Computed values

* initially bare Al(110), then modified (added Cl: 4.4 per nm²), recoil ejection of AlCl from the surface, kick along the outward normal to the group fragment of 1 Al and 1 Cl as a whole with ligands that it shared with its neighbours, which has 7 Al-Al, 1 Al-Cl and 1 Cl-Al bonds to the surface and whose Al lies 2.12 Å below the highest atom, 0.90 nm² cell at 0 K, one trajectory after a recoil of 3.208 eV: r2SCAN molecular dynamics force pulling the fragment of 1 Al and 1 Cl back (at 17.05 fs) 2.33 eV/Å, force pulling the fragment of 1 Al and 1 Cl back (at 40.2 fs) 0.85 eV/Å, force pulling the fragment of 1 Al and 1 Cl back (at 64.8 fs) 0.04 eV/Å, force pulling the fragment of 1 Al and 1 Cl back (at 89.43 fs) 0.40 eV/Å, force pulling the fragment of 1 Al and 1 Cl back (at 116.7 fs) 0.54 eV/Å, force pulling the fragment of 1 Al and 1 Cl back (at 147.87 fs) 0.61 eV/Å